First-principles data

RPBE//rev-vdW-DF2 predicts that the reaction Al(EtCp)I* → AlI* + (EtCp)* on Al/Co-terminated CoAl(110) (remark: this method puts whole depositions too far uphill) has a reaction energy (each species adsorbed separately) of -0.16 eV. r2SCAN+rVV10//rev-vdW-DF2 gives the reaction Ti(CH3NCH2)(N(CH3)2)Cl2* → Ti(N(CH3)2)Cl2* + CH3NCH2* on Al-terminated γ-TiAl(110) (remark: this method puts whole depositions too far uphill; the slab's lower magnetic state isn't used) a reaction energy (each species adsorbed separately) of 0.15 eV. optB88-vdW//rev-vdW-DF2 predicts that the reaction cyclo[C(CH)CHCHCHCHCH]* → cyclo[C(C)CHCHCHCHCH]* + H* on Mo(110) (remark: not checked against measurements) has a reaction energy (each species adsorbed separately) of -0.24 eV. RPBE//rev-vdW-DF2 predicts that the reaction Ru(chd)(CO)3* → Ru(CO)3* + chd* on Ru(0001) (chd: 1,3-cyclohexadiene) (remark: this method puts whole depositions too far uphill) has a reaction energy (each species adsorbed separately) of -0.31 eV. rev-vdW-DF2//r2SCAN+rVV10 predicts that the etch step (*Si)SiHCl2 → *SiCl + SiHCl(g) (SiHCl leaving) on H-Si(111) surface with each top Si atom singly terminated (1.15 nm² slab model) (remark: r2SCAN+rVV10 missed its lab check on desorption) has a reaction energy (to the separated products) of 2.29 eV. rev-vdW-DF2 gives CHNH₂* → CHNH* + H* on Hf/N-terminated HfN(100) (remark: not checked against measurements; the program warned about an electronic state) a reaction energy (each species adsorbed separately) of -0.98 eV. RPBE//rev-vdW-DF2 predicts that the reaction AlH2(Me-amd)* → AlH(Me-amd)* + H* on Al/Ir-terminated IrAl(110) (Me-amd: N,N'-dimethylacetamidinate) (remark: this method puts whole depositions too far uphill; a bond is so stretched that an adsorbate may be little more than its pieces) has a reaction energy (each species adsorbed separately) of -0.16 eV. optB88-vdW//rev-vdW-DF2 predicts that the reaction NH3* + O* → NH2* + OH* on Mo/N-terminated β-Mo2N(001) (remark: not checked against measurements; the program warned about an electronic state) has a reaction energy (each species adsorbed separately) of 0.12 eV. RPBE//rev-vdW-DF2 predicts that the reaction MoH2Cp2* + H* → MoH2(Cp)* + CpH* on Si-terminated Mo3Si(110) (remark: this method puts whole depositions too far uphill) has a reaction energy (each species adsorbed separately) of -1.51 eV. rev-vdW-DF2//r2SCAN+rVV10 predicts that the reaction C4H10O3P* → C4H10O2P* + O* at a full inhibitor layer of butylphosphonic acid (bound by BuPO3H2 → PC4H10O3* + ½ H2; 5.4 per nm²) on bare Cu(111) (1.48 nm² cell) (remark: r2SCAN+rVV10 missed its lab check on layers' densities and losses; other bonds change too; the products may lie far above their lowest places) has a reaction energy (to the adsorbed products) of 2.04 eV. optB88-vdW//rev-vdW-DF2 gives the reaction cyclo[CH(Si)CHCHCHCH]* → (Cp)* + Si* on Sc/Si-terminated ScSi(010) (axes c < a < b) (remark: not checked against measurements; the program warned about an electronic state) a reaction energy (each species adsorbed separately) of -1.40 eV. optB88-vdW//rev-vdW-DF2 gives the reaction W((CH3)3CN)2(N(CH3)2)* → W((CH3)3CN)(N(CH3)2)* + (CH3)3CN* on Si-terminated tetragonal WSi2(112) (remark: this method puts whole depositions too far uphill) a reaction energy (each species adsorbed separately) of -0.59 eV. rev-vdW-DF2//r2SCAN+rVV10 predicts that the reaction butanal → C4H7O* + H* (by C-H scission) on amorphous WO₃ with 4.1 × 10¹⁴ OH/cm² (model of W native oxide) (slab cell with a surface area of 1.46 nm²) (remark: not checked against measurements; one patch of a glass that a learned potential made) has a reaction energy (from the separated reactants to the adsorbed products) of -0.13 eV. r2SCAN+rVV10 gives the etch step *ReO3 + *F → ReO3F(g) (the Re is an adatom, and takes F from the terrace) on Re(0001) with 3.8×10¹⁴ F/cm² on its terrace (A = 1.05 nm² per surface cell) (remark: not checked against measurements) a reaction energy (to the separated products) of 3.62 eV, a reaction energy (to the adsorbed product in its lowest form found) of 0.44 eV and a desorption energy of the gaseous product (from its lowest adsorbed form found) of 3.18 eV. RPBE//rev-vdW-DF2 gives the step c-[C(CH)CCHCHCH](ad) → c-[C(CH)CCCHCH](ad) + H(ad) on the Si-terminated (011) facet of PtSi (b < a < c) (remark: not checked against measurements) a reaction energy (each species adsorbed separately) of 1.01 eV. r2SCAN+rVV10//rev-vdW-DF2 gives ScHI₂* → ScI₂* + H* on Al/Sc-terminated Al₃Sc(111) (remark: this method puts whole depositions too far uphill) a reaction energy (each species adsorbed separately) of -0.11 eV. r2SCAN+rVV10 gives the reaction Ru(dmbd)(CO)3 → Ru(dmbd)(CO)2* + CO (Ru(dmbd)(CO)3 = tricarbonyl(2,3-dimethylbutadiene)ruthenium) on amorphous TiO2 with 4.1 OH per nm² (1.46 nm² cell) (remark: not checked against measurements; one patch of a glass that a learned potential made) a reaction energy (from the separated reactants to the adsorbed products) of 0.34 eV, a reaction energy (from the separated reactants to the separated products) of 0.63 eV and a desorption energy of the gaseous product of 0.29 eV. rev-vdW-DF2//r2SCAN+rVV10 gives the reaction [CH3O3S]* + MoCl5 → Cl* + [CH3O3S]MoCl4 at a full inhibitor layer of methanesulfonic acid (bound by MeSO3H + OH* → CH3SO3* + H2O; 3.4 per nm²) on a-SiO₂ (4.1 OH/nm²) (slab cell with a surface area of 1.45 nm²) (remark: not checked against measurements; one patch of a glass that a learned potential made; the slab has a lower form) a reaction energy (from the separated reactants to the adsorbed products) of -0.40 eV and a reaction energy (from the separated reactants to the separated products) of 0.32 eV. optB88-vdW//r2SCAN+rVV10 gives the reaction O-[C2H5]* + MoO2Cl2 → O-MoO2Cl* + [C2H5]Cl at a full inhibitor layer of iodoethane (bound by EtI + H* → C2H5* + HI; 4.5 per nm²) on a-Al₂O₃ (7.2 OH/nm²) (slab cell with a surface area of 1.11 nm²) (remark: not checked against measurements; one patch of a glass that a learned potential made; the slab has a lower form) a reaction energy (from the separated reactants to the adsorbed products) of -1.08 eV and a reaction energy (from the separated reactants to the separated products) of -1.04 eV. r2SCAN+rVV10//rev-vdW-DF2 gives the reaction Al(acac)* → Al* + acac* on Al/Rh-terminated RhAl(110) (acac: acetylacetonate) (remark: this method puts whole depositions too far uphill) a reaction energy (each species adsorbed separately) of 1.57 eV. optB88-vdW//r2SCAN+rVV10 predicts that the reaction MoCl4* + H2 → MoHCl3* + HCl on TiN(111), with a full layer of O in the places of the next N, and H on one O in three, carrying the product of O-H* + MoCl5 → O-MoCl4* + HCl (slab cell with a surface area of 0.93 nm²) (remark: not checked against measurements; the precursor's own reaction is doubtful) has a reaction energy (from the separated reactants to the separated products) of 1.16 eV. RPBE//rev-vdW-DF2 gives SiHN(CH₃)₂* dissociation to SiN(CH₃)₂* + H* over the hexagonal MoSi₂(101̄1) surface with Si termination (remark: not checked against measurements) a reaction energy (each species adsorbed separately) of -0.51 eV. r2SCAN+rVV10//rev-vdW-DF2 predicts that the reaction SiF3I* → SiF3* + I* on Si-terminated C54-TiSi2(111) (remark: not checked against measurements) has a reaction energy (each species adsorbed separately) of -0.89 eV. rev-vdW-DF2 gives surface decomposition of CH₂CH* to CH₂C* + H* on the Si termination of Mo₅Si₃(110) (remark: not checked against measurements) a reaction energy (each species adsorbed separately) of -0.21 eV. r2SCAN+rVV10//rev-vdW-DF2 gives the reaction Ru(C6H6)* → Ru(cyclo[CCHCHCHCHCH])* + H* on Al-terminated RuAl(100) (remark: this method puts whole depositions too far uphill) a reaction energy (each species adsorbed separately) of 1.23 eV. rev-vdW-DF2 predicts that the reaction Cu(Me-amd)* → Cu* + Me-amd* on Al-terminated θ-CuAl2(001) (Me-amd: N,N'-dimethylacetamidinate) (remark: this method puts whole depositions too far uphill; the surface itself rearranges) has a reaction energy (each species adsorbed separately) of -0.30 eV. optB88-vdW//rev-vdW-DF2 gives the surface step PH* -> H* + P* on MnP-type RhSi (011), Si-terminated, in the b < a < c axis setting (remark: not checked against measurements) a reaction energy (each species adsorbed separately) of -0.12 eV. RPBE//rev-vdW-DF2 predicts that CH₃CC(a) → CH₃C(a) + C(a) on the rhodium (111) surface (remark: not checked against measurements) has a reaction energy (each species adsorbed separately) of -0.54 eV. RPBE//rev-vdW-DF2 predicts that *CH₂CO + *O → *CHCO + *OH on Co(0001) (remark: not checked against measurements) has a reaction energy (each species adsorbed separately) of -0.22 eV. r2SCAN+rVV10//rev-vdW-DF2 gives dissociation of adsorbed CH₃CHO into adsorbed CH₃CO and an adsorbed H atom on Si-terminated IrSi(011) (axes b < a < c) (remark: not checked against measurements) a reaction energy (each species adsorbed separately) of -0.23 eV. r2SCAN+rVV10 predicts that the reaction Si-Si + H2 → Si-H + H-Si of one molecule with one Si-Si bond in hydrogenated amorphous silicon carbide (SiC:H) with 42% H (modelled as Si40C44H60) (at one 2.28 Å bond picked as typical, with the attacked Si bonded to 2 C and 2 Si, and the leaving Si to 3 C and 1 Si at angles of 103°, 112° and 117° to the bond) (remark: this method missed its lab check on reaction energies; the glass is a bond-switching model) has a reaction energy (from the free gas and the empty glass, negative if favourable) of 0.92 eV. rev-vdW-DF2//r2SCAN+rVV10 predicts that the reaction O-H* + BuCHCH2 → O-(BuCHCH2·H)* (BuCHCH2 = 1-hexene) on a-HfO₂ (6.7 OH/nm²) (slab cell with a surface area of 1.19 nm²) (remark: not checked against measurements; includes a surface proton's move; one patch of a glass that a learned potential made) has a reaction energy (from the separated reactants to the adsorbed products, with the surface annealed) of -0.61 eV.